At the HSE06 hybrid DFT level, the Cd-Ca pair (Cd$_{\mathrm{Ga}}$–Ca$_{\mathrm{Ga}}$) in GaN (q = +1, S = 3/2, approximately C1 symmetry) (remark: a state with opposed spins is lower; the ground state is unsure) shows a net spin on all the Ca atoms of 0.07 electrons, a net spin on all the Cd atoms of 0.06 electrons, a net spin on all the Ga atoms of -0.08 electrons and a net spin on all the N atoms of 2.95 electrons.